DFT results

Pt5Pd (space group Cmmm, no. 65) was studied in HSE06, where its electronic density of states near the Fermi level (within about 0.2 eV) equals 1.228 states/eV per atom.
Within PBEsol, YCoGa2 (space group Cmcm) is found to have an electronic density of states near the Fermi level (within about 0.2 eV) of 0.820 states/eV per atom, an arithmetic mean of the Voigt and Reuss shear moduli of 39.09 GPa, a VRH-averaged elastic modulus E of 104.0 GPa, an isotropic Poisson ratio (VRH) of 0.330, a v_L (polycrystal) of 4.648 km/s and a speed of sound (shear waves, polycrystal) of 2.339 km/s.